First-principles data

According to r²SCAN, BN (P63mc, No. 186) (wurtzite, uniaxial tension along [2-1-10], all other stress components relaxed) has a strain perpendicular to both the pulling direction and [0001] at 1% axial extension of -0.1 %, a strain perpendicular to both the pulling direction and [0001] at 2.5% axial extension of -0.3 %, a strain perpendicular to both the pulling direction and [0001] at 5% axial extension of -0.6 %, a strain perpendicular to both the pulling direction and [0001] at 7.5% axial extension of -1.0 %, a strain perpendicular to both the pulling direction and [0001] at 10% axial extension of -1.3 % and a strain perpendicular to both the pulling direction and [0001] at 12.5% axial extension of -1.5 %.

At the LAK ΔSCF on r2SCAN geometries level, a Zn atom (with a share of the trapped electrons; neighbours O at 2.06, 2.09 and 2.10 Å; nearest metal Ga at 2.41 Å; 1.31 Å from the defect) at an O vacancy (charge 0; the missing O was bonded to 2 Ga and 1 Zn; nearest metals Zn at 1.3 Å, Ga at 1.6 Å, Ga at 2.8 Å, Ga at 3.2 Å and Ga at 3.5 Å) in amorphous gallium-zinc oxide (2:1 Ga:Zn) (remark: not checked against measurements; a learned potential made the glass; includes a lasting rearrangement of the glass) shows an E_B(Zn 2p) − ⟨E_B(Zn 2p, defect-free film)⟩ of 0.66 eV.

According to r2SCAN on HSE06 geometries, Co on Mg's site in MgO (Fm-3m) (charge +2, spin 1/2, about D3d symmetry, nucleus: O with 1 Co at 1.92 Å and 5 Mg at 2.13 to 2.36 Å, 1.92 Å from the atom with the most spin, mean of 6 alike) has an e²qQ/h for ¹⁷O of -6.12 MHz and a net spin within the atom's Voronoi cell of 0.002 electrons.

At the rev-vdW-DF2 level, a parallel bilayer of CdI2-type ZnCl2 midway between AbC AbC and AbC BcA stacking (site order: bottom to top, uppercase = anion) (remark: not checked against measurements) shows an E_rel (reference: AbC AbC stacking) of 10.01 meV per unit cell and an interlayer spacing d (between the facing atomic planes) of 3.164 Å.

At the r2SCAN+rVV10 level, a slab model of the orthorhombic Pca21 Hf0.5Zr0.5O2 (001) surface (free-standing, 6 cation layers) (polar axis c, Hf and Zr in alternate planes, 1×2 cell, with 2 × (OH⁻ added on the positive face and H⁺ added on the negative face), doped with 1 La for Hf and 1 F for O per 53 Å² cell, dopants in the middle layers) (remark: not checked against measurements; includes a lasting rearrangement of the host) shows a mean doping-induced bond-vector change in cation layer 1 from the positive polar face of 0.02 Å, a mean doping-induced bond-vector change in cation layer 2 from the positive polar face of 0.03 Å, a mean doping-induced bond-vector change in cation layer 3 from the positive polar face of 0.07 Å, a mean doping-induced bond-vector change in cation layer 4 from the positive polar face of 0.22 Å, a mean doping-induced bond-vector change in cation layer 5 from the positive polar face of 0.40 Å and a mean doping-induced bond-vector change in cation layer 6 from the positive polar face of 0.33 Å.

According to r2SCAN+rVV10 with HSE06 band edges, Sb on the Se site in Ge4SeS3 (P-1, No. 2) (ordered structure, atoms exchanged with the bulk elements) (remark: not checked against measurements) has an energy of defect formation with the Fermi level at the gap centre of 1.45 eV and a defect charge state q (E_F at midgap) of -1 e.

According to HSE06 on r2SCAN+rVV10 geometries, PtSSe (Se-Pt-S upward) on SnS2, AbC AcB stacked heterobilayer (stacking written from the bottom layer up, anion sites capitalized, lattice mismatch fully accommodated by strain) (remark: not checked against measurements) has a valence band maximum with respect to the top-side vacuum level, at 0.41 of the Γ→K distance of -6.953 eV, a proportion of the valence-band-edge state localised in layer 1 from the bottom of 3 %, a proportion of the valence-band-edge state localised in layer 2 from the bottom of 97 %, a vacuum-aligned CBM at M (top-side vacuum reference) of -5.664 eV, a fraction of the CBM probability density in layer 1 from the bottom of 96 % and a fraction of the CBM probability density in layer 2 from the bottom of 4 %.

According to GGA-PBEsol, o-ZrO2 (Pca2₁, polar) (film orientation (101), biaxial strain -2%, switching mode uniform, path via tetragonal) (remark: the same calculation in r2SCAN+rVV10 missed its lab check; real films switch at far lower fields) has a homogeneous-switching coercive field from the path's steepest slope, forward of 9.0 MV/cm and an E_c,int from the path's maximum slope, backward direction of 9.1 MV/cm.